Computed values

| compound | case | theory | remark | ΔG⦵ at 25 °C [kJ/mol] |
|---|---|---|---|---|
| the aqueous conversion of [Bi(C2H6O7P2)(H2O)6]⁺ (dodecahedral, singlet, ligand bound by 2 phosphoryl O, protonated at alcohol O and phosphoryl O ×2) to [Bi(C2H6O7P2)(H2O)5]⁺ (pentagonal bipyramidal, singlet, ligand bound by 2 phosphoryl O, protonated at alcohol O and phosphoryl O ×2) | balanced by liquid water; ligand, in any protonation state: 1-hydroxyethane-1,1-diphosphonate | r²SCAN-D4/SMD//B3LYP-D4 with no outer waters | not checked against measurements | -6.8 |
| aqueous conversion of [Ta(H3SiO4)2(OH)3(H2O)] (distorted octahedral, singlet, ligand bound by 2 O, protonated at O ×6) to [Ta(H3SiO4)2(OH)3] (trigonal bipyramidal, singlet, ligand bound by 2 O, protonated at O ×6) | balanced by liquid water; ligand, in any protonation state: silicate | LC-ωPBE-D3(BJ)/SMD//B3LYP-D4 with no outer waters | not checked against measurements | 18.6 |
| the aqueous conversion of [Bi(NH3)3(H2O)3]³⁺ (roughly octahedral, singlet) to [Bi(NH3)3(H2O)2]³⁺ (square pyramidal, singlet) | balanced by liquid water | LC-ωPBE-D3(BJ)/SMD//B3LYP-D4 with no outer waters | not checked against measurements | 0.9 |
| the aqueous conversion of [Cu(C2H8N2)(OH)(H2O)2]⁺ (square pyramidal, doublet, ligand bound by 2 amine N) to [Cu(C2H8N2)(OH)(H2O)]⁺ (square planar, doublet, ligand bound by 2 amine N) | balanced by liquid water; ligand, in any protonation state: ethylenediamine | PBE0-D3(BJ)/SMD//B3LYP-D4 with no outer waters | not checked against measurements | -1.8 |
| aqueous conversion of [VOCl(OH)2(H2O)]⁻ (trigonal bipyramidal, doublet) to [VOCl(OH)2]⁻ (tetrahedral, doublet) | balanced by liquid water | r²SCAN-D4/SMD//B3LYP-D4 with no outer waters | not checked against measurements | 16.2 |
| the aqueous conversion of [In(C3H3O4)(H2O)5]²⁺ (octahedral, singlet, ligand bound by 1 carboxyl O, protonated at carboxyl O) to [In(C3H3O4)(H2O)4]²⁺ (octahedral, singlet, ligand bound by 2 carboxyl O, protonated at carboxyl O) | balanced by liquid water; ligand, in any protonation state: malonate | PBE0-D3(BJ)/SMD//B3LYP-D4 with no outer waters | not checked against measurements | 11.9 |
| aqueous conversion of [SnCl(H2O)3]⁺ (seesaw, singlet) to [SnCl(H2O)4]⁺ (square pyramidal, singlet) | balanced by liquid water | ωB97M-V/SMD//B3LYP-D4 with no outer waters | not checked against measurements | 12.1 |
| the aqueous conversion of [Sb(OH)3] (trigonal pyramidal, singlet) to [Sb(OH)3(H2O)] (seesaw, singlet) | balanced by liquid water | ωB97M-V/SMD//B3LYP-D4 with no outer waters | not checked against measurements | 10.8 |
| the aqueous conversion of [Bi(NH3)3(H2O)3]³⁺ (roughly octahedral, singlet) to [Bi(NH3)3(H2O)5]³⁺ (dodecahedral, singlet) | balanced by liquid water | PBE0-D3(BJ)/SMD//B3LYP-D4 with no outer waters | not checked against measurements | 9.4 |
| the aqueous conversion of [Fe(C2H7O7P2)(H2O)4]²⁺ (octahedral, sextet, ligand bound by 2 phosphoryl O, protonated at alcohol O and phosphoryl O ×3) to [Fe(C2H7O7P2)(H2O)5]²⁺ (octahedral, sextet, ligand bound by 1 phosphoryl O, protonated at alcohol O and phosphoryl O ×3) | balanced by liquid water; ligand, in any protonation state: 1-hydroxyethane-1,1-diphosphonate | r²SCAN-D4/SMD//B3LYP-D4 with no outer waters | not checked against measurements | 4.2 |
| the aqueous conversion of [Zn(C2H4O7P2)(H2O)3]²⁻ (distorted trigonal bipyramidal, singlet, ligand bound by 2 phosphoryl O, protonated at alcohol O) to [Zn(C2H5O7P2)(OH)(H2O)2]²⁻ (tetrahedral, singlet, ligand bound by 1 phosphoryl O, protonated at alcohol O and phosphoryl O) | balanced by liquid water; ligand, in any protonation state: 1-hydroxyethane-1,1-diphosphonate | ωB97M-V/SMD//B3LYP-D4 with no outer waters | not checked against measurements | 11.5 |
| the aqueous conversion of [Sn(H2PO4)(H2O)4]⁺ (roughly square pyramidal, singlet, ligand bound by 1 phosphoryl O, protonated at phosphoryl O ×2) to [Sn(H2PO4)(H2O)2]⁺ (trigonal pyramidal, singlet, ligand bound by 1 phosphoryl O, protonated at phosphoryl O ×2) | balanced by liquid water; ligand, in any protonation state: phosphate | LC-ωPBE-D3(BJ)/SMD//B3LYP-D4 with no outer waters | not checked against measurements | 4.2 |